{"formula": "IrCuB", "sg": "Fdd2", "case": "(100) surface, 8.6 Å film", "xc": "MS-PBEl", "remark": "doubtful: it includes the strain energy of another functional's geometry", "E_surf [J/m^2]": 2.15}
{"formula": "Zr5RuCo4", "sg": "P4/mmm, No. 123", "xc": "r2SCAN+rVV10", "magnetic moment [μB/atom]": 0.40}
{"formula": "ScFe8Al3", "sg": "P3m1", "case": "neutral Al vacancy (next to 4 Al and 12 Fe), 36-atom cell", "xc": "PBEsol+DMFT", "largest long-lived d-shell local moment in the paramagnetic state [μ_B]": 1.472, "largest instantaneous d-shell magnetic moment [μ_B]": 2.212}
{"formula": "MgCd3S3Se", "sg": "Pm, No. 6", "case": "neutral Va_Cd defect (site 1 of 3), 32 atoms/cell", "xc": "r2SCAN+D3(BJ)-ATM", "remark": "doubtful: the moment doesn't fit the electron count, so bands are partly filled on this k-mesh", "net spin magnetisation per cell [μ_B]": 1.893, "largest atomic spin magnetic moment [μ_B]": 0.340}
{"formula": "TaNb3Ru4", "sg": "P4/mmm", "case": "(110) surface, 8.6 Å film", "xc": "PET-OMAD-S (machine-learned potential)", "E_surf [J/m^2]": 2.33}
{"formula": "CsHgFCl2", "sg": "P21/m, No. 11", "case": "(010) facet, 4.5 Å thick film", "xc": "DFT (LDA)", "remark": "doubtful: the cells may differ in a second way, such as a distortion that only some of them made, so their differences needn't come from the stated change", "conduction band minimum below the vacuum level [eV]": 3.22}
{"formula": "ScZr2Fe", "sg": "Pnma, No. 62", "case": "(100) facet, 9.4 Å thick film", "xc": "DFT-r2SCAN", "DOS within ~0.2 eV of E_F [states/eV per atom]": 1.143}
{"formula": "IrRh", "sg": "R-3m, No. 166", "case": "neutral Va_Ir defect, rhodium-rich, 32 atoms/cell", "xc": "DFT-HSE06", "remark": "doubtful: it includes the strain energy of another functional's geometry", "E_form [eV]": 2.04}
{"formula": "Zr5ScSn2", "sg": "I4/mmm, No. 139", "xc": "PET-MAD-S 1.6 (machine-learned potential)", "ΔH_f [eV per atom]": -0.45}
{"formula": "Ti2Ga", "sg": "Cmcm, No. 63", "case": "(001) facet, 9.1 Å thick film", "xc": "DFT (LDA)", "remark": "doubtful: it includes the strain energy of another functional's geometry", "E_surf [J/m^2]": 2.14}
{"formula": "CdTiTeO6", "sg": "P312, No. 149", "xc": "DFT-r2SCAN", "average electron effective mass [m₀]": 0.52}
{"formula": "CaCoSb2", "sg": "P4/nmm", "xc": "MGGAC", "magnetic moment [μB/atom]": 0.35}